Simulation summary

Crystal & Space group & System & Theory & Remark & Result \\
\hline
YSc$_{2}$In$_{2}$N$_{5}$ (yttrium scandium indium nitride) & R3m & - & PET-MAD-S 1.6 (machine-learned potential) & - & c$_{44}$ 89.72 GPa \\
ordered Ga$_{0.5}$Al$_{0.5}$Bi & P-4m2 & uniaxial strain ε = +2% along [001] & LDA & without LO-TO splitting & ω$_{max}$(Γ) 297 cm-1 \\